DFT results

alpha-quartz SiO2 [P3221], Ga on Si's site next to Ga on Si's site, charge -1, spin 1/2, about C1 symmetry, nucleus: Ga with 4 O at 1.78 to 1.90 Å, part of the defect, 1.9 Å from the atom with the most spin | DD-PBE0 on HSE06 geometries (remark: the isotropic part lacks core polarization) | gallium-69 contact hyperfine constant: -79.3 MHz | dipolar hyperfine coupling T(⁶⁹Ga) (A∥ = A$_{iso}$ + 2T): 1.73 MHz
amorphous Ga-Zn oxide (Ga:Zn = 1:1), O atom (bonded to 2 Ga and 1 Zn; 2.89 Å from the defect) at an O vacancy holding two H (charge +2; as one H on metal and a hydroxyl; the missing O was bonded to 2 Ga and 1 Zn; nearest metals Zn at 1.7 Å, Ga at 1.8 Å, Ga at 3.0 Å, Ga at 3.1 Å and Ga at 3.6 Å) | DFT (r2SCAN) (remark: such values missed their lab check; a learned potential made the glass; includes a lasting rearrangement of the glass) | C_Q (e²qQ/h) of ¹⁷O: 5.65 MHz | quadrupolar asymmetry: 0.32
zinc-blende InP [F-43m], N on P's site next to Si on In's site, charge +1, C3v symmetry, local vibrational mode: the highest of 6, mainly a stretch of Si-N | RPBE at r2SCAN's lattice | harmonic wavenumber for a supercell of 64 lattice sites with single-k-point sampling: 623 1/cm
Ag(111) slab, initially bare, with H surface coverage of 6.9 atoms per square nanometre, 0.86 nm² cell | r2SCAN+rVV10 | mean Bader charge before modification of surface Ag bonded to 2 H of the added atoms: -0.02 e | ⟨q$_{Bader}$⟩ after modification, surface Ag coordinated by 2 added H: 0.15 e | mean Ag–Ag back-bond length before modification, for back bonds that stay intact, surface Ag bonded to 2 of the added H: 2.881 Å | avg. Ag-Ag back bond length, modified surface, intact bonds, surface Ag with 2 added H: 2.904 Å
near-interfacial Si DB (three back bonds to C) with added Cl in a stack of Al$_2$O$_3$ on (0001)-face 4H-SiC, 0.9 Å into the 4H-SiC from interface 1, the Si face, (0001), of 4H-SiC against Al2O3 | HISS (remark: one site in one model; the site was built around H, so may be tight; a lower structure may be missing; the passivant also bonds to other atoms; not checked against measurements) | E$_b$(Cl) at constant q = 0 (vs. free Cl atom, E$_b$ > 0 means bound): 4.34 eV | energy released on capture of an isolated chlorine atom from vacuum (E$_F$ − E$_V$ = 0 in 4H-SiC): 2.37 eV | E$_b$ vs. free Cl atom (E$_F$ = E$_v$ + E$_g$/2 in 4H-SiC, > 0 if bound): 4.21 eV | binding energy relative to an isolated Cl atom with the Fermi level at the conduction band minimum of 4H-SiC (positive = bound): 3.71 eV
V_Ga–3H near the a-Al$_2$O$_3$/a-InGaZnO$_4$ interface, 2.2 Å into the amorphous InGaZnO4 from interface 1 | DFT (r2SCAN) (remark: one site in one model; one charge is only metastable; the glass itself may hold the carrier; includes a wider rearrangement of the stack; the same calculation in HSE06 missed its lab check) | (+3/+2) charge transition level above the VBM of amorphous InGaZnO$_4$: -0.03 eV
intermediate of the gas-phase ligand exchange PtH(CH3)(cod) + AlH3 → PtH2(cod) + AlH2(CH3), singlet, with both the old and the new bonds; cod: 1,5-cyclooctadiene | ωB97M-V//ωB97X-D3(BJ) (remark: not checked against measurements) | ΔH(298 K) relative to separated reactants: -98.1 kJ mol⁻¹
baddeleyite (ZrO$_2$), Ga replacing Zr (Ga$_{Zr}$), charge +1, spin 1, about C1 symmetry, nucleus: O with 1 Ga at 2.13 Å and 2 Zr at 2.28 to 2.36 Å, with the most spin | r2SCAN on HSE06 geometries (remark: a lower, rearranged state exists; in a test radical the isotropic part was over 25% off the all-electron value) | ¹⁷O Fermi contact term: -47.5 MHz | ¹⁷O dipolar hyperfine coupling T (A∥ = a$_{iso}$ + 2T): -58.8 MHz
non-crystalline Ga-Zn oxide of metal composition Ga:Zn = 5:1, O atom (bonded to 2 Ga and 1 Zn; 3.89 Å from the defect) at interstitial H (charge -1; as H on metal; nearest metals Ga at 1.6 Å, Ga at 2.1 Å, Ga at 2.5 Å, Ga at 3.0 Å and Ga at 3.7 Å) | LAK on r2SCAN geometries (remark: such values missed their lab check; a learned potential made the glass; usually not the lowest form at this charge; includes a lasting rearrangement of the glass) | C_Q (e²qQ/h) of ¹⁷O: 4.60 MHz
NH$_2$/H-terminated AlN(10-10) (one NH$_2$ on each top-layer Al, one H on each top-layer N), surface N atom (bonded to 3 H and Al; donating an H bond to N, donating an H bond to O; 0.1 Å above the adsorbate-free surface's top heavy atom) beside reacted acetic acid (split into C2H3O2 (with no bond to the surface) and H (on N)), coverage 1.08 per nm² | PBEsol ΔSCF on r2SCAN+rVV10 geometries (remark: its lab check passed, but had no case like this; other products may be lower) | N 1s binding energy (referenced to the vacuum level of the adsorbate-free surface, calibrated to one measured line): 403.72 eV | N 1s BE shift from the substrate signal: 2.78 eV
cubic GaP [F-43m], substitutional Mg on the Ga site at the Ga-core 30° Shockley partial, Burgers vector 1/6⟨112⟩, line along ⟨110⟩, glide plane (111), core structure: glide set, with its core atoms paired along the line, one defect per 15.4 Å of line | DFT (r2SCAN) (remark: this method missed its lab check in Si; includes the potential of a charged line, which depends on the cell) | binding energy to the dislocation in charge state -1 (positive = attractive): 0.24 eV
GaN(10-10) terminated by one OH per top Ga and one H per top N, after OH→Br substitution of 1.0 per nm², 0.99 nm² cell | HSE06//r2SCAN+rVV10 | valence band maximum of the slab's upper half relative to vacuum: -7.37 eV | CBM of the slab's upper half vs. vacuum: -3.54 eV